Simulation summary

r2SCAN predicts that monoclinic ScCuSeS (space group C2/m) has a density of 4.65 g/cm³, an energy above competing phases of 1 meV/atom and a cohesive energy of 4.74 eV/atom.
r2SCAN predicts that tetragonal lanthanum nickel zinc germanide (La₂Ni₄ZnGe₃) (space group P4̄m2) has a density of 7.76 g/cm³, an energy above competing phases of -4 meV/atom, a cohesive energy of 4.59 eV/atom and a states at Fermi level of 0.60 per eV per atom.
r2SCAN gives tetragonal In₂Ba₃O₅Cl₂ (space group I4/mmm) a density of 5.79 g/cm³, an energy above competing phases of -4 meV/atom and a cohesive energy of 4.83 eV/atom.
r2SCAN+rVV10 predicts that calcium oxide (CaO) has a density of 3.41 g/cm³, an energy above competing phases of -976 meV/atom and a cohesive energy of 5.81 eV/atom. When CaO (Fm-3m) is measured, the density is 3.4 g/cm³ (298 K) and the cohesive energy is 5.5 eV per atom (from formation heats).
r2SCAN predicts that hexagonal Hf-Zr compound HfZr₃ (space group P6₃/mmc) has a density of 8.08 g/cm³, an energy above competing phases of 34 meV/atom, a cohesive energy of 5.85 eV/atom and a states at Fermi level of 0.70 per eV per atom.
r2SCAN predicts that MgNi4Ga3 (space group R-3m) has a density of 7.93 g/cm³, an energy above competing phases of 24 meV/atom, a cohesive energy of 3.96 eV/atom and a states at Fermi level of 0.41 per eV per atom.
r2SCAN gives monoclinic scandium molybdenum nitride (Sc₅MoN₆) (space group C2/m) a density of 5.06 g/cm³, an energy above competing phases of 9 meV/atom, a cohesive energy of 6.45 eV/atom and a states at Fermi level of 0.12 per eV per atom.
r2SCAN gives hexagonal zirconium iron germanide (ZrFe₆Ge₆) (space group P6/mmm) a density of 7.92 g/cm³, an energy above competing phases of -15 meV/atom, a cohesive energy of 4.59 eV/atom and a states at Fermi level of 0.19 per eV per atom.
r2SCAN predicts that AgCuGa2Se4 (space group I-4) has a density of 5.58 g/cm³, an energy above competing phases of 11 meV/atom and a cohesive energy of 3.37 eV/atom.
r2SCAN predicts that monoclinic lanthanum iridium silicide (La₂Ir₂Si) (space group C2/c) has a density of 10.55 g/cm³, an energy above competing phases of 56 meV/atom, a cohesive energy of 6.28 eV/atom and a states at Fermi level of 0.59 per eV per atom.
r2SCAN predicts that tetragonal yttrium silicide (Y₂Si) (space group I4/mmm) has a density of 4.50 g/cm³, an energy above competing phases of 83 meV/atom, a cohesive energy of 4.92 eV/atom and a states at Fermi level of 0.69 per eV per atom.
r2SCAN predicts that B1 BaO has a density of 5.98 g/cm³ and a cohesive energy of 5.20 eV/atom. As measured, it has a density of 6.09 g/cm³ (halite, calculated from molar volume) and a cohesive energy of 5.12 eV per atom (atomization enthalpy at 298 K, from measured heats, thermochemical cycle).
r2SCAN predicts that Sc3MgIn4 (space group I4/mmm) has a density of 5.80 g/cm³, an energy above competing phases of 23 meV/atom, a cohesive energy of 3.40 eV/atom and a states at Fermi level of 0.47 per eV per atom.
r2SCAN gives hexagonal nickel phosphide (Ni₂P) (space group P6̄2m) a density of 7.54 g/cm³, an energy above competing phases of 33 meV/atom, a cohesive energy of 4.72 eV/atom and a states at Fermi level of 0.64 per eV per atom. As measured, Ni2P (P-62m) has a density of 7.33 g/cm³ (hexagonal, theoretical density).
r2SCAN predicts that tetragonal Fe-Co compound FeCo₈ (space group I4/mmm) has a density of 8.94 g/cm³, a cohesive energy of 4.70 eV/atom and a states at Fermi level of 0.71 per eV per atom.
r2SCAN gives monoclinic yttrium scandium oxide (YSc₃O₆) (space group P2₁/m) a density of 4.61 g/cm³, an energy above competing phases of 42 meV/atom and a cohesive energy of 7.15 eV/atom.
r2SCAN predicts that monoclinic Ti-W compound TiW₄ (space group C2/m) has a density of 16.40 g/cm³, an energy above competing phases of 28 meV/atom, a cohesive energy of 7.37 eV/atom and a states at Fermi level of 0.55 per eV per atom.
r2SCAN gives rhombohedral titanium niobium carbide (TiNbC₂) (space group R3̄m) a density of 6.39 g/cm³, an energy above competing phases of 7 meV/atom, a cohesive energy of 7.43 eV/atom and a states at Fermi level of 0.30 per eV per atom.
r2SCAN gives TaNb (space group Cmmm) a density of 12.60 g/cm³, an energy above competing phases of 9 meV/atom, a cohesive energy of 7.19 eV/atom and a states at Fermi level of 1.34 per eV per atom.
r2SCAN predicts that CuCdGaS3 (space group C2221) has a density of 4.58 g/cm³, an energy above competing phases of 23 meV/atom and a cohesive energy of 3.50 eV/atom.
r2SCAN+rVV10 predicts that monoclinic BaSiS₃ (space group P2₁/c) has a density of 3.38 g/cm³, an energy above competing phases of 7 meV/atom and a cohesive energy of 4.83 eV/atom.
r2SCAN gives tetragonal TaYBa₂O₆ a density of 7.05 g/cm³, an energy above competing phases of -85 meV/atom and a cohesive energy of 6.80 eV/atom.
r2SCAN+rVV10 gives rhombohedral Ga₄InAs₄P (space group R3m) a density of 5.21 g/cm³, an energy above competing phases of 20 meV/atom and a cohesive energy of 3.48 eV/atom.
r2SCAN gives NaCl-type LaTe a density of 6.46 g/cm³, an energy above competing phases of -105 meV/atom, a cohesive energy of 4.94 eV/atom and a states at Fermi level of 0.71 per eV per atom. Measurements on it find a density of 6.68 g/cm³ (cubic, theoretical density).